| crystal | case | method | remark | result |
|---|---|---|---|---|
| β-Si3N4(0001) with 6.0 NH2 and 6.0 NH per nm² | Si atom (in a molecule with no bond to the surface; bonded to 3 O and C) of intact adsorbed Si(nPr)(OMe)3, coverage 0.67 per nm² | PBEsol ΔSCF on r2SCAN+rVV10 geometries | not checked against measurements | core-level Si 2p3/2 binding-energy shift (relative to Si bonded to 3 O and C in gaseous Si(nPr)(OMe)3) -0.52 eV |
| (-111)-oriented monoclinic HfO2 after surface hydroxylation (2.3 × 10¹⁴ terminal and 2.3 × 10¹⁴ bridging OH groups/cm²) | Si atom (bonded to 2 H, and to O and Hf of the surface) of intact adsorbed SiH2, coverage 0.76 per nm² | PBEsol ΔSCF on r2SCAN+rVV10 geometries | not checked against measurements | silicon 2p3/2 core-electron binding energy shift (ΔCEBE) from Si bonded to 2 H in gaseous SiH2 -3.48 eV |